First-principles data

At the DFT-PBE level, ZrNb5Sn2 (space group P-4m2, no. 115) shows a mean atomic volume of 19.4 A^3/atom. According to DD-r2SCANH, AlPO4 (space group P6_3, no. 173) has a DD-r2SCANH minimum direct gap minus fundamental gap of 0.00 eV.